Computed values

Task: estimate the r2SCAN result for a Zn atom (neighbours O at 1.93, 1.93, 2.03 and 2.10 Å; nearest metal Ga at 2.74 Å; 2.23 Å from the defect) at an O vacancy (charge +1; the missing O was bonded to 2 In, 1 Ga and 1 Zn; nearest metals In at 1.9 Å, Zn at 2.2 Å, In at 2.4 Å, Ga at 2.6 Å and Ga at 3.7 Å) in amorphous multicomponent oxide with In, Ga and Zn cations in a mole ratio of 2:3:1 (remark: not checked against measurements; a learned potential made the glass; it may ionize in a larger cell; the isotropic part lacks core polarization; this form is never the stable one in HSE06).
Answer: isotropic value of the ⁶⁷Zn hyperfine A tensor 24.7 MHz, ⁶⁷Zn hyperfine principal value (smallest in magnitude) 21.9 MHz, ⁶⁷Zn hyperfine coupling Ayy (intermediate-magnitude principal value) 23.9 MHz and largest-magnitude principal value of the ⁶⁷Zn hyperfine tensor 28.3 MHz

Q: What does rev-vdW-DF2//r2SCAN+rVV10 give for the reaction HCl(g) → Cl(surface) + 1/2 H2(g) on initially bare Pd(110), after adsorbing 7.0 Cl per nm² (0.86 nm² cell) (remark: r2SCAN+rVV10 missed its lab check; its electronic state is in doubt; r2SCAN+rVV10's magnetism here may be an artefact)?
A: The mean energy change of the reaction on going from zero to this coverage is -0.90 eV.

Q: What does r2SCAN+rVV10 give for the reaction RuO4 → RuO3* + O* at a full inhibitor layer of pyridine (bound by pyridine → C5H4N* + ½ H2; 4.5 per nm²), less one molecule per cell, on bare TiN(100) (1.78 nm² cell) (remark: its electronic state is in doubt)?
A: The d(Ru–O) of the reacting pair at the TS is 2.32 Å, the d(Ru–Ti) of the reacting pair at the TS is 2.49 Å and the d(O–Ti) of the reacting pair at the TS is 2.45 Å.

Q: What does a mean-field microkinetic model on rev-vdW-DF2 (worse than guessing on published processes) give for thermal ALD of Ru on Ru(0001) from Ru(acac)2(CO)2, then AlH3(N(CH3)3) (doses: 10 Pa for 2 s then 100 Pa for 10 s, with 5 s purges, acac: acetylacetonate) (remark: this model missed its lab check; the model has no sink for the precursor's carbon, so any that stays limits growth; the cycles deposit an excess of the co-reactant's metal, with solid Al2O3 favoured; the co-reactant alone keeps depositing its own metal)?
A: The net per-cycle Ru growth at 100 °C is 0.00 atoms/nm².

Q: What does ωB97M-V/SMD//B3LYP-D4 with 12 explicit outer waters give for the addition of neutral HNO2 to [Hf(OH)4(H2O)2] yielding [Hf(NO2)(OH)3(H2O)3] in aqueous medium (ligand, in any protonation state: nitrite) (remark: not checked against measurements, and ωB97M-V/SMD's mean absolute error on binding constants is 1.8 log units)?
A: The log10 equilibrium constant (25 °C) is 2.2 and the standard free energy of reaction (ΔG°_r, 25 °C) is -12.6 kJ mol⁻¹.

Q: What does LAK on r2SCAN geometries give for an O atom (bonded to 1 In, 2 Ga and 2 Zn; 3.16 Å from the defect) at interstitial H (charge -1; as a hydroxyl; nearest metals Ga at 2.6 Å, Zn at 2.6 Å, Zn at 2.8 Å, In at 2.9 Å and In at 3.1 Å) in amorphous InGaZnO4 (remark: such values missed their lab check; a learned potential made the glass; metals trap two of the electrons, and in HSE06 such forms are almost never as stable as charge +1)?
A: The ¹⁷O quadrupolar coupling constant C_Q is 2.01 MHz.

Q: What does harmonic transition-state theory on RPBE//rev-vdW-DF2 give for the reaction tmm* → CH2C(CH)CH2* + H* on Al-terminated θ-CuAl2(001) (tmm: trimethylenemethane) (remark: the surface itself rearranges)?
A: The log10 of the forward rate constant in s⁻¹ at 200 °C is -5.8, the log10 of the forward rate constant in s⁻¹ at 300 °C is -2.4, the log10 of the forward rate constant in s⁻¹ at 400 °C is -0.1 and the log10 of the site-normalized backward rate constant in s⁻¹ at unit coverages, 300 °C is 3.3.

Q: What does rev-vdW-DF2 on r2SCAN+rVV10 geometries give for the reaction P-O + H2 → P-H + H-O of one molecule with one P-O bond in phosphosilicate glass (PSG) with P:Si = 1:8 (Si32P4O74 model) (lowest among the bonds of this kind examined) (remark: the same calculation in r2SCAN+rVV10 missed its lab check on reaction energies; the glass is a bond-switching model)?
A: The reaction energy relative to the gas-phase molecule and the pristine glass (negative = exothermic) is -0.09 eV.

Task: estimate the r2SCAN ΔSCF on r2SCAN+rVV10 geometries result for a surface Si atom (bonded to 3 Si, and to Cl of the adsorbate; 0.3 Å below the adsorbate-free surface's top heavy atom; one of 2 alike) beside reacted WOCl4 (split into Cl2OW (on Si) and 2 × Cl (on Si)) on bare Si(100), with buckled dimers (p(2×2)) (coverage 0.85 per nm²) (remark: its lab check passed, but had no case like this; other products may be lower).
Answer: Si 2p3/2 binding energy (referenced to the vacuum level of the adsorbate-free surface, calibrated to one measured line) 105.13 eV, binding energy offset of the silicon 2p3/2 photoemission peak from the substrate's own peak 0.89 eV, initial-state component of the Si 2p3/2 binding energy shift with respect to the substrate line 0.66 eV and screening component of the substrate-referenced silicon 2p3/2 binding-energy shift 0.23 eV

Q: What does HSE06 ΔSCF on r2SCAN+rVV10 geometries give for a C atom (bonded to 3 H and C; 2.9 Å above the adsorbate-free surface's top heavy atom) of intact adsorbed AlEt3 on bare (0001) surface of α-Al2O3 (0.73 nm⁻² coverage) (remark: not checked against measurements; at best metastable, as a reacted form is lower)?
A: The shift in carbon 1s binding energy from that of carbon bonded to 3 H and one C in the gas-phase AlEt3 monomer is -0.65 eV.

Task: estimate the r2SCAN result for a free-standing 1.35 nm thick (100) film of Ir (Fm-3m) (7 atomic layers, 300 K, current along [011]) (remark: not checked against measurements).
Answer: ballistic-limit G/W 29.5 G₀/nm, area-normalized ballistic conductance 1.69 ×10¹⁵ S/m², ballistic conductance per unit area relative to bulk 0.844 and conductivity relative to bulk at the same constant relaxation time 0.686

Q: What does rev-vdW-DF2 give for Al/Sc-terminated Al3Sc(111) with one Al atom 4.9 Å below the surface replaced by Ag?
A: The h_Ag above the clean-surface top atomic plane is -4.91 Å, the displacement Δr of Ag from its nominal lattice site is 0.03 Å, the nearest Ag–Al separation is 2.86 Å, the nearest Ag–Sc separation is 2.95 Å, the Bader charge on Ag is -1.23 e and the max. host atom displacement is 0.11 Å.

Q: What does PBE0-D3(BJ) give for the gas-phase reaction ScCl2(OSiMe3) → ScCl2 + OSiMe3 (remark: not checked against measurements)?
A: The enthalpy of bond dissociation at 298 K is 542.2 kJ mol⁻¹ and the entropy change of the reaction at 298 K and 1 bar is 166 J/(mol K).

Q: What does LDA give for Ti-doped polar orthorhombic Hf0.5Zr0.5O2 (Pca2₁) with Ti on 6.25% of cation sites ((111) film, +2% epitaxial strain, one Hf15Zr15Ti2O64 SQS supercell) (remark: not checked against measurements)?
A: The direction-averaged clamped-strain static permittivity is 27.8, the out-of-plane static dielectric constant at fixed strain is 25.8, the average high-frequency dielectric constant ε∞ is 5.45, the κ along the long axis a (static, fixed strain) is 23.3, the ε22^S (static) is 30.7 and the polar-axis (c) static dielectric constant, strain-clamped is 29.5.

Task: estimate the r2SCAN result for F at the Σ3 (111)[1-10] symmetric tilt grain boundary (coherent twin) in fcc Rh (substituting for Rh, 5.33 solute atoms per nm²).
Answer: minimum F-Rh distance 2.39 Å, Bader-analysis charge state of the fluorine solute (negative = electrons gained) -0.70 e and segregation-induced normal expansion of the grain boundary, relative to the undecorated boundary -0.06 Å

Q: What does r2SCAN+rVV10 give for wurtzite AlN doped with Si (6.25% of cation sites), charge-compensated by cation vacancies (2.08% of cation sites) ((0001) film, +2% epitaxial strain, one Al44Si3N48 SQS supercell) (remark: not checked against measurements)?
A: The longitudinal sound velocity v33^D is 10.62 km/s.

Task: estimate the r2SCAN result for C on Si's site next to C on Si's site in β-Si3N4 (P63/m) (charge -2, Cs symmetry, local vibrational mode: the highest of 3 found about its light atoms, shared by the defect's C and C) (remark: further local modes may be missing).
Answer: fraction of the mode's kinetic energy on the other of the two defect C atoms 0.27, proportion of the vibrational mode's kinetic energy carried by one atom of the defect's carbon pair 0.27, fraction of the mode's kinetic energy on one N atom 1.45 Å from the defect C atom 0.15, squared amplitude of the normalized mass-weighted eigenvector on a N atom close to the defect 0.10 and inclination to the c axis of the motion of the other atom of the defect's carbon pair 30 °

Task: estimate the r2SCAN molecular dynamics result for the recoil ejection of WCl from the surface of Cl-modified W(110) (4.7 Cl nm⁻² added to the bare surface) (kick along the outward normal to the group WCl as a whole with ligands that it shared with its neighbours, which has 10 W-W, 1 W-Cl and 2 Cl-W bonds to the surface and whose W lies 1.83 Å below the highest atom, 0.85 nm² cell at 0 K) (remark: this method missed its lab check on differences between elements' cohesive energies; it probably has to squeeze past another atom; the threshold for a recoil of one of its atoms alone could be quite different).
Answer: threshold recoil energy 13.1 eV and ratio of the threshold recoil energy Tth to the fixed-atom removal energy E_rem 1.27

Task: estimate the TASK result for Al2O3/Al0.25Ga0.75N(0001) interface with a nearby oxygen vacancy (depth 3.6 Å in a-Al2O3 from interface 1 with the Ga face (0001) of Al0.25Ga0.75N, site with 3 Al neighbours) (remark: one site in one model; shallow levels aren't counted; includes a wider rearrangement of the stack; a lower structure may be missing).
Answer: lowest-energy charge state with the Fermi level at the Al0.25Ga0.75N valence band edge 2 e and charge state with the lowest formation energy for EF at the CBM of Al0.25Ga0.75N 0.00 e

Task: estimate the r2SCAN+rVV10 result for the 180° DW on (010) in o-ZrO2 (Pca21) (tetragonal pattern retained, half-cell shift of the polar layers, εa = 0% and εb = -3% normal to the polar axis).
Answer: lav(Zr), domain interior 2.149 Å, d_mean(Zr) at the domain wall 2.185 Å and ⟨d(Zr)⟩, saddle point of wall motion 2.232 Å

Task: estimate the PBEsol on r2SCAN geometries result for an extra Cu atom in amorphous Ru72B28 (relaxed from the largest voids, mean over sites) (remark: not checked against measurements; a learned potential made the glass).
Answer: E_sol vs. bulk Cu 1.02 eV and solution energy at the transition state of the lowest-barrier hop (bulk Cu reference) 2.85 eV

Task: estimate the r2SCAN+rVV10 result for the band of the O-H stretch of OH bonded to Si (2 modes per cell) at the reacting site before the step O-H* + SiMe2(NMe2)2 → O-SiMe2(NMe2)* + HNMe2 on SiO2(101) (α-cristobalite, 4.9 single silanols/nm²) (computational cell 1.6 nm² in area) (remark: not checked against measurements).
Answer: out-of-plane IR intensity per cell 8.3 km/mol

Task: estimate the r2SCAN result for interstitial zinc (Zn_{i}) diffusion in hafnium zirconate (Pc) (an ordered alloy, path: the lowest for long-range travel along one line, charge 0) (remark: a rival form or path lies close; not checked against measurements).
Answer: Em(ΔV/V0 = -1.5%, hydrostatic strain) 1.760 eV, Em(ΔV/V0 = +1.5%, hydrostatic strain) 1.586 eV, migration barrier Em (ε_biaxial = -2%, (001) plane) 1.930 eV, migration barrier Em (ε_biaxial = +2%, (001) plane) 1.384 eV, migration barrier Em, uniaxially stressed along [100] to -1% strain 1.786 eV and migration barrier Em, uniaxially stressed along [100] to +1% strain 1.559 eV

Q: What does HSE06 give for tetragonal ZrO2 in P42/nmc with Al at 3.12% and Gd at 3.12% of the cation sites and O vacancies at 1.56% of the O sites for charge neutrality (fully relaxed, single Zr30AlGdO63 SQS) (remark: not checked against measurements)?
A: The short lattice constant of the pseudocubic cell is 5.081 Å, the middle pseudocubic lattice parameter is 5.081 Å and the largest pseudocubic lattice parameter is 5.198 Å.

Q: What does ωB97M-V/C-PCM//B3LYP-D4 give for Si-O scission by HF with H3PO4 (aqueous, SiO2 modeled as the cluster SiF3-OSi(OH)3) (3 extra explicit H2O, [preassociated etchant] = 1 M, associative mechanism) (remark: this method missed its lab check)?
A: The maximum Gibbs energy rise from the reactants or any minimum to a later transition state at 25 °C is 49.7 kJ mol⁻¹ and the base-10 logarithm of the per-bond Eyring rate in s⁻¹ at 25 °C and a pre-associated etchant concentration of 1 mol L⁻¹ is 4.1.

Q: What does HSE06 (partly with r2SCAN force constants) + T-matrix and Boltzmann transport give for B_{C} in 4H-carborundum (4H, C(k) site, neutral charge state, 1 unpaired electron, directionally averaged) (remark: the same calculation in r2SCAN missed its lab check; leaves out scattering by the defect's spin or reorientation; rough, as its electronic state depends on the k-points; the force constants are rough)?
A: The defect density required to reduce the lattice thermal conductivity by 10% at 300 K is 2.6e+18 per cm³ and the defect density required to reduce the lattice thermal conductivity by 50% at 300 K is 4.7e+19 per cm³.

Task: estimate the harmonic transition-state theory on rev-vdW-DF2 result for the reaction Al(iPr-amd)I* → AlI* + iPr-amd* on Al/Ni-terminated NiAl(110) (iPr-amd: N,N'-diisopropylacetamidinate) (remark: this method missed its lab check on barriers; a bond is so stretched that an adsorbate may be little more than its pieces; the saddle has no imaginary mode on a rigid slab; the barrier may be far too high, as the path may not begin at the reactant's lowest pose; DFT didn't follow the whole path).
Answer: log10 of the forward rate constant in s⁻¹ at 200 °C -0.2, log10 of the forward rate constant in s⁻¹ at 300 °C 1.8 and log10 of the forward rate constant in s⁻¹ at 400 °C 3.2

Q: What does ωB97M-V//PBE0-D3(BJ) in PySCF give for the gas-phase reaction Li(Me-amd) → Li + Me-amd (Me-amd: N,N'-dimethylacetamidinato) (remark: not checked against measurements)?
A: The enthalpy of bond dissociation at 298 K is 372.4 kJ mol⁻¹.

Q: What does HSE06 on r2SCAN+rVV10 geometries give for Si-doped polar orthorhombic HfO2 (Pca2₁) with Si on 6.25% of cation sites ((111) film, -1% biaxial strain, Hf30Si2O64 SQS cell, homogeneous polarization switching with polar and spacer layers interchanged) (remark: another path to the same state is lower)?
A: The computed energy band gap (at the transition state) is 6.63 eV.

Task: estimate the r2SCAN + dilute-defect thermodynamics with r2SCAN vibrations result for V_{Cu} in copper (Fm-3m) (remark: this method missed its lab check on diffusion in compounds, but not in pure metals).
Answer: log10 of the equilibrium defect concentration per lattice site at 400 °C -8.3

Q: What does HSE06 give for magnesium-doped wurtzite ZnO (25% of cation sites) with dopants only in alternate basal planes (unstrained Zn36Mg12O48 supercell) (remark: the same calculation in r2SCAN+rVV10 missed its lab check)?
A: The in-plane optical dielectric constant (perpendicular to c) is 3.44 and the out-of-plane optical dielectric constant (parallel to c) is 3.47.

Q: What does PBEsol on r2SCAN+rVV10 geometries give for an unsupported 8-cation-layer (101) slab cleaved from ferroelectric o-HfO2 (Pca21) (c-axis polarization, NH-for-O substitution on both sides of the slab (1 per side, cell area 36 Å²)) (remark: not checked against measurements; it may have no barrier to the lower form; sensitive to the arrangement of H; only metastable)?
A: The vacuum level of the positively polarized surface relative to the negatively polarized surface is -1.73 eV.